| Crystal | Space group | Case | Theory | Remark | Tantalum-181 hyperfine A-tensor principal value closest to zero [MHz] | Intermediate-magnitude principal value of the ¹⁸¹Ta hyperfine coupling tensor [MHz] | Tantalum-181 principal hyperfine parameter of greatest magnitude [MHz] |
|---|---|---|---|---|---|---|---|
| HfO2 | Pca21 | Sr on Hf's site next to Ta on Hf's site, charge -2, spin 1/2, about C1 symmetry, nucleus: Ta with 7 O at 1.90 to 2.30 Å, part of the defect and with the most spin | HSE | transition-metal guests' couplings missed their lab check; much of the isotropic part may be the PAW potential's error; the PAW potential made test molecules' isotropic parts too large; the electron may be partly the host's own; the orbital term is left out, and may be large; the isotropic part lacks core polarization; in a test radical the isotropic part was over 25% off the all-electron value | -403 | -421 | -635 |